Calculated properties

r2SCAN meta-GGA run on intermetallic Co6NiCu5 in Pm, #6 finished: a-axis length = 4.355 angstrom, cell parameter along the b axis = 4.078 angstrom, c-axis lattice parameter = 7.511 angstrom
r2SCAN meta-GGA run on Ca3Al2P4 in C2/c finished: a-axis length = 12.63 angstrom, cell parameter along the b axis = 9.821 angstrom, c-axis lattice parameter = 6.459 angstrom
r2SCAN meta-GGA run on barium indium silicide Ba5InSi2 in Fmmm, #69, substitutional aluminum impurity at the indium site (Al_In), 1 of 4 replaced finished: a-axis length = 12.19 angstrom, cell parameter along the b axis = 12.19 angstrom, c-axis lattice parameter = 17.38 angstrom, average distance from the dopant site to its 8 nearest neighbors = 3.704 angstrom, relative change in mean atomic volume = -0.418 %
DFT (PBEsol) run on LaScNi2Si2, (11-20) film, about 8 Å thick (on the ordered crystal's own axes) finished: a-axis length = 6.995 angstrom, cell parameter along the b axis = 7.125 angstrom, mean nearest-neighbour distance = 2.492 angstrom, thickness between the outermost atoms = 6.312 angstrom
r2SCAN meta-GGA run on Ga8P7As in R3, #146, substitutional tin impurity at the phosphorus site (Sn_P) (site 3 of 3), 1 of 14 replaced finished: a-axis length = 9.613 angstrom, c-axis lattice parameter = 11.62 angstrom, average distance from the dopant site to its 4 nearest neighbors = 2.619 angstrom, relative change in mean atomic volume = 1.961 %
DFT (PBEsol) run on intermetallic Pt2Pd in I4/mmm, #139, substitutional nickel impurity at the platinum site (Ni_Pt), 1 of 18 replaced finished: a-axis length = 2.752 angstrom, c-axis lattice parameter = 11.65 angstrom, average distance from the dopant site to its 12 nearest neighbors = 2.719 angstrom, relative change in mean atomic volume = -0.921 %
r2SCAN meta-GGA run on MgO2 in Pa-3, B substituting for O, 3.12% B finished: a-axis length = 4.865 angstrom, average nearest-neighbor distance at the doped site = 1.255 angstrom, relative change in mean atomic volume = 1.907 %
r2SCAN meta-GGA run on yttrium scandium nitride YSc2N3 in P4/nmm, #129 finished: a-axis length = 3.302 angstrom, c-axis lattice parameter = 13.89 angstrom, crystallographic density Dx = 4.840 g/cm³, mean nearest-neighbour distance = 2.245 angstrom, shortest nearest-neighbor distance = 2.198 angstrom
r2SCAN meta-GGA run on intermetallic TiCu2Al4 in R3m, #160 finished: a-axis length = 2.814 angstrom, c-axis lattice parameter = 45.29 angstrom, crystallographic density Dx = 4.538 g/cm³, mean nearest-neighbour distance = 2.654 angstrom, shortest nearest-neighbor distance = 2.540 angstrom
r2SCAN meta-GGA run on intermetallic LaAg2Al2 in P4/nmm, #129 finished: a-axis length = 4.447 angstrom, c-axis lattice parameter = 10.80 angstrom, crystallographic density Dx = 6.357 g/cm³, mean nearest-neighbour distance = 2.764 angstrom, shortest nearest-neighbor distance = 2.577 angstrom
DFT (PBEsol) run on intermetallic Pd3Al in P4/mbm, #127, substitutional zinc impurity at the palladium site (Zn_Pd) (site 1 of 3), 1 of 24 replaced finished: a-axis length = 5.433 angstrom, c-axis lattice parameter = 7.727 angstrom, average distance from the dopant site to its 12 nearest neighbors = 2.729 angstrom, relative change in mean atomic volume = -0.167 %
r2SCAN meta-GGA run on YAu2Ga2 in I4/mmm finished: a-axis length = 4.012 angstrom, c-axis lattice parameter = 12.23 angstrom
r2SCAN meta-GGA run on gold indium antimonide Au2In3Sb in P-4m2, #115, substitutional copper impurity at the gold site (Cu_Au), 1 of 8 replaced finished: a-axis length = 4.678 angstrom, c-axis lattice parameter = 6.608 angstrom, average distance from the dopant site to its 8 nearest neighbors = 2.781 angstrom, relative change in mean atomic volume = -1.516 %
HSE06 hybrid DFT run on scandium indium aluminum nitride Sc4InAlN6 in Pmm2, #25 finished: a-axis length = 3.146 angstrom, cell parameter along the b axis = 4.481 angstrom, c-axis lattice parameter = 9.397 angstrom
r2SCAN meta-GGA run on intermetallic SrAg3Ga2 in C2/m, #12 finished: a-axis length = 16.55 angstrom, cell parameter along the b axis = 4.348 angstrom, c-axis lattice parameter = 7.906 angstrom, crystallographic density Dx = 7.123 g/cm³, mean nearest-neighbour distance = 2.719 angstrom, lattice parameter β (conventional cell) = 115.5 deg
HSE06 hybrid DFT run on GaAl4P2As3 in I-4m2, #119 finished: a-axis length = 3.959 angstrom, c-axis lattice parameter = 27.98 angstrom